{"formula": "URhIn", "sg": "P-62m", "case": "+1.5% biaxial strain in the (0001) plane", "xc": "PBEsol", "near-Fermi-level density of states (DOS, window half-width ≈ 0.2 eV) [states/eV per atom]": 2.163, "spin polarisation near the Fermi level [%]": 58.11, "largest on-site spin moment [μB]": 1.683, "E_strained − E_unstrained [meV per atom]": 2.773, "average in-plane normal stress (+ tensile, − compressive) [GPa]": 0.989}
{"formula": "C6HF5O", "sg": "Cc", "xc": "LDA", "electron effective mass m* [m_e]": 0.99}
{"formula": "Cr2AlInSe6", "sg": "Cm", "case": "spins ferromagnetic", "xc": "sX-LDA", "largest on-site spin moment [μB]": 3.661}
{"formula": "Sc2MnCo3", "sg": "P-3m1", "xc": "r2SCAN", "density [g/cm^3]": 6.355, "mean distance to the closest neighbouring atom [Å]": 2.560, "lattice parameter a [Å]": 4.291, "c [Å]": 5.270, "avg. 1NN shell distance (Co site) [Å]": 2.763}
{"formula": "C20H20S2", "sg": "P-1", "xc": "PET-MAD-S 1.6+D3(BJ) (machine-learned potential)", "lowest zone-center optical phonon frequency (negative if imaginary) [cm-1]": 40.67}
{"formula": "N (nitrogen)", "sg": "P21", "case": "at 4 GPa", "xc": "optB88-vdW", "arithmetic mean of the Voigt and Reuss shear moduli [GPa]": 5.80, "Young's modulus (Voigt–Reuss–Hill average) [GPa]": 16.30, "ν_H": 0.404}
{"formula": "anti-rutile dititanium nitride", "case": "-1.5% uniaxial strain along [001]", "xc": "vdW-DF-cx", "near-Fermi-level density of states (DOS, window half-width ≈ 0.2 eV) [states/eV per atom]": 0.476}
{"formula": "Sc3Cu2Zn", "sg": "P4/mmm", "xc": "SG4", "remark": "without LO-TO splitting", "maximum zone-center phonon frequency (no LO-TO splitting) [cm-1]": 234}
{"formula": "CuAgGeS3", "sg": "Cm", "xc": "SevenNet-l3i5 (machine-learned potential)", "volume per atom [Å³ per atom]": 20.8}
{"formula": "Ag2Cu2Al", "sg": "Imm2", "case": "-2% uniaxial strain along [100]", "xc": "r2SCAN", "lattice parameter a [Å]": 2.829, "length of lattice vector b [Å]": 3.585, "c [Å]": 14.18, "density [g/cm^3]": 8.538, "mean distance to the closest neighbouring atom [Å]": 2.654, "distance from aluminum to the closest atom in its first coordination shell [Å]": 2.598}
{"formula": "half-Heusler ZrPdPb", "sg": "F-43m", "xc": "PBEsol", "formation enthalpy [eV/atom]": -0.57}
{"formula": "CS2 (carbon disulfide)", "sg": "Cmce", "case": "-2.4% biaxial strain in the (001) plane, other dimensions held", "xc": "rVV10", "theoretical energy band gap [eV]": 2.56}